Calculated properties

CsNaBe₂F₆ (C2/c, No. 15)
functional: DFT-r2SCAN
average volume per atom: 14 Å³/atom

LiPuClF₄ (C2/m, No. 12)
functional: DFT-r2SCAN
average volume per atom: 17 Å³/atom